| crystal | case | theory | remark | result |
|---|---|---|---|---|
| polar Pca2₁ phase of HfO₂ with 3.12 cat.% Mg and compensating vacancies on 1.56% of O sites | film constrained in plane to the (001) net of the polar phase, biaxially strained by -1%, own lowest-energy orientation, alloy modeled by one Hf₃₁MgO₆₃ SQS | r2SCAN+rVV10 | - | cell volume normalized per cation site 32.65 Å3; average biaxial film stress σ_f (compressive negative) -4.9 GPa |
| cation-anion co-doped bulk AlN in the graphite-like hexagonal phase (sheets held planar, Zn replacing 2.08% of cations and O replacing 2.08% of anions) | fully relaxed Al₄₇ZnN₄₇O supercell, one special quasi-random structure | r2SCAN+rVV10 | - | cell volume normalized per cation site 19.44 Å3; c-to-a ratio 1.258 |
| silicon-doped ZrO₂ in the polar Pca2_1 phase, Si on 6.25% of cation sites | film constrained in plane to the (001) net of the polar phase, biaxially strained by +2%, own lowest-energy orientation, alloy modeled by one Zr₃₀Si₂O₆₄ SQS | r2SCAN+rVV10 | the best-oriented polar phase is strongly distorted | cell volume normalized per cation site 34.80 Å3; average biaxial film stress σ_f (compressive negative) 5.2 GPa |
| polar o-Hf₀.₅Zr₀.₅O₂ (Pca2_1) with a cation sublattice that is 12.5% Nb and 3.12% vacant, the vacancies compensating the Nb | fully relaxed Zr₁₄Hf₁₃Nb₄O₆₄ supercell, one special quasi-random structure | r2SCAN+rVV10 | - | cell volume normalized per cation site 33.23 Å3; mean displacement of the anions along the polar axis from the cubic fluorite positions 0.297 Å |
| polar Pca2₁ phase of Hf₀.₅Zr₀.₅O₂ with 6.25 cat.% Cr and compensating vacancies on 1.56% of O sites | no applied stress, Hf₁₅Zr₁₅Cr₂O₆₃ quasirandom supercell (one configuration), homogeneous reversal via polar-spacer layer interchange | r2SCAN+rVV10 | the band's highest image may be no saddle; another path to the same state is lower | transition-state cell volume normalised by the number of cation sites 35.92 Å3; calculated energy band gap (at the transition state) 1.83 eV |
| polar Pca2₁ phase of ZrO₂ with 6.25 cat.% Gd and compensating vacancies on 1.56% of O sites | (111) film, +2% biaxial strain, Zr₃₀Gd₂O₆₃ SQS cell, homogeneous polarization switching via the tetragonal phase | r2SCAN+rVV10 | the tetragonal structure is distorted; 4f levels left out | transition-state cell volume normalised by the number of cation sites 35.00 Å3; calculated energy band gap (at the transition state) 4.13 eV |
| Si-doped t-HfO₂ (P42/nmc) with 3.12% cation substitution and 3.12% of O sites vacant, the vacancies left uncompensated | fully relaxed Hf₃₁SiO₆₂ supercell, one special quasi-random structure | r2SCAN+rVV10 | - | cell volume normalized per cation site 32.65 Å3 |
| titanium-doped HfO₂ in the polar Pca2_1 phase, Ti on 6.25% of cation sites | (111) film, 0% biaxial strain, Hf₃₀Ti₂O₆₄ SQS cell, homogeneous polarization switching via the tetragonal phase | r2SCAN+rVV10 | the tetragonal structure is distorted | transition-state cell volume normalised by the number of cation sites 33.19 Å3; calculated energy band gap (at the transition state) 3.67 eV |
| indium and tantalum co-doped tetragonal-phase ZrO₂ (P42/nmc), at 12.5% and 12.5% of cation sites, respectively | fully relaxed Zr₂₄In₄Ta₄O₆₄ supercell, one special quasi-random structure | r2SCAN+rVV10 | - | cell volume normalized per cation site 33.86 Å3 |
| wz-GaN:Mg,Si with 8.33% Mg and 8.33% Si as percentages of all cation sites | (0001) epitaxial film, -2% biaxial strain, alloy modeled by one Ga₄₀Mg₄Si₄N₄₈ SQS | r2SCAN+rVV10 | - | cell volume normalized per cation site 21.78 Å3; c-to-a ratio 1.678; mean dimensionless internal parameter, u 0.3719; average biaxial film stress σ_f (compressive negative) -9.4 GPa |
| tetragonal (P42/nmc) HfO2 with C on 6.25% of the cation sites | stress-free, one quasi-random Hf30C2O64 cell | r2SCAN+rVV10 | the tetragonal cell is distorted, and is tetragonal only on average | cell volume normalized per cation site 33.19 Å3 |
| orthorhombic antipolar HfO₂ (space group No. 61, Pbca) containing lanthanum on 6.25% and tantalum on 6.25% of its cation sites | fully relaxed Hf₂₈La₂Ta₂O₆₄ supercell, one special quasi-random structure | r2SCAN+rVV10 | - | cell volume normalized per cation site 33.49 Å3 |
| tetragonal (P42/nmc) ZrO2 with Al on 6.25% of the cation sites and compensating vacancies on 1.56% of the O sites | clamped to the polar phase's (001) plane at -2% biaxial strain, in its own lowest orientation, one quasi-random Zr30Al2O63 cell | r2SCAN+rVV10 | - | cell volume normalized per cation site 32.52 Å3; average biaxial film stress σ_f (compressive negative) -7.4 GPa |
| polar orthorhombic (Pca21) Hf0.5Zr0.5O2 with Y on 6.25% of the cation sites and compensating vacancies on 1.56% of the O sites | (111) film at +3% biaxial strain, one quasi-random Hf15Zr15Y2O63 cell, uniform polarization reversal with the polar and spacer layers swapping roles | r2SCAN+rVV10 | the band's highest image may be no saddle | transition-state cell volume normalised by the number of cation sites 35.21 Å3; calculated energy band gap (at the transition state) 3.92 eV |
| t-phase HfO₂ (space group P42/nmc) with 6.25 cation% Si | film constrained in plane to the (111) net of the polar phase, biaxially strained by +1%, own lowest-energy orientation, alloy modeled by one Hf₃₀Si₂O₆₄ SQS | r2SCAN+rVV10 | the tetragonal cell is distorted, and is tetragonal only on average | cell volume normalized per cation site 33.02 Å3; average biaxial film stress σ_f (compressive negative) -0.8 GPa |
| polar Pca2₁ phase of HfO₂ with 3.12 cat.% Sr and compensating vacancies on 1.56% of O sites | (001)-oriented film at -3% biaxial strain, single Hf₃₁SrO₆₃ special quasirandom structure, lowest unconstrained polarization-switching path found for 32 formula units | r2SCAN+rVV10 | - | transition-state cell volume normalised by the number of cation sites 32.32 Å3; calculated energy band gap (at the transition state) 4.61 eV |
| GaN (wurtzite), La content 8.33% of cation sites | (0001) epitaxial film, -1% biaxial strain, alloy modeled by one Ga₄₄La₄N₄₈ SQS | r2SCAN+rVV10 | - | cell volume normalized per cation site 23.65 Å3; c-to-a ratio 1.642; mean dimensionless internal parameter, u 0.3758; average biaxial film stress σ_f (compressive negative) -3.8 GPa |
| polar orthorhombic (Pca21) HfO2 with Ce on 12.5% of the cation sites, with the dopants filling adjacent cation planes in turn, normal to the polar phase's b axis | stress-free, Hf28Ce4O64 cell, uniform polarization reversal with oxygen crossing the cation planes, through Pbcm | r2SCAN+rVV10 | - | transition-state cell volume normalised by the number of cation sites 33.29 Å3; calculated energy band gap (at the transition state) 2.17 eV |
| rock-salt AlN co-doped with 4.17 at.% Ca and 4.17 at.% Si (cation basis) | fully relaxed Al₄₄Ca₂Si₂N₄₈ supercell, one special quasi-random structure | r2SCAN+rVV10 | - | cell volume normalized per cation site 16.83 Å3 |
| non-polar orthorhombic (Pbcn) HfO2 with Sc on 6.25% of the cation sites, compensating vacancies on 1.56% of the O sites and uncompensated vacancies on 1.56% of the O sites | stress-free, one quasi-random Hf30Sc2O62 cell | r2SCAN+rVV10 | - | cell volume normalized per cation site 36.23 Å3 |
| Fe-substituted Pbca ZrO₂ (antipolar orthorhombic), Fe/(all cations) = 18.8%, compensating O vacancy site fraction = 4.69% | fully relaxed Zr₂₆Fe₆O₆₁ supercell, one special quasi-random structure | r2SCAN+rVV10 | - | cell volume normalized per cation site 33.11 Å3; net spin magnetic moment of the simulation cell, parallel initial spins 30 μB |
| rock salt GaN with Y on 25% of the cation sites | stress-free, one quasi-random Ga36Y12N48 cell | r2SCAN+rVV10 | - | cell volume normalized per cation site 22.28 Å3 |
| rock salt Al0.67Sc0.33N with Lu on 12.5% of the cation sites | stress-free, one quasi-random Al26Sc16Lu6N48 cell | r2SCAN+rVV10 | - | cell volume normalized per cation site 20.09 Å3 |
| tetragonal (P42/nmc) Hf0.5Zr0.5O2 with Ba on 6.25% of the cation sites and compensating vacancies on 3.12% of the O sites | stress-free, one quasi-random Hf15Zr15Ba2O62 cell | r2SCAN+rVV10 | the tetragonal cell is distorted, and is tetragonal only on average | cell volume normalized per cation site 34.14 Å3 |